Computed values

At the PBEsol on r²SCAN geometries level, interstitial F (1.7 Å into the amorphous SiO2 from the electrode's outer plane; nearest its centre are F at 0.0 Å, Mo at 2.1 Å and Mo at 2.1 Å) in a stack of amorphous SiO2 layer between (110)-oriented molybdenum electrodes with an additional 1.8 oxygen atoms per square nanometre (remark: atoms' shifts narrowly missed their lab check; one small model of the interface; the stack has a lower, rebuilt form) shows an initial-state Mo 3d binding-energy shift caused by the defect (one atom 4.0 Å from the defect's centre) of 0.02 eV.